Computed values

r2SCAN+rVV10 gives SiI4 adsorbed on the bare (111) facet of Cu (coverage 1.14 per nm², reacted: split into SiI (on Cu) and 3 × I (on Cu), 3 I-Si bonds opened) a shortest bond length between an I atom of the adsorbate and an Cu atom of the surface of 2.66 angstrom and a shortest bond length between an Si atom of the adsorbate and an Cu atom of the surface of 2.24 angstrom.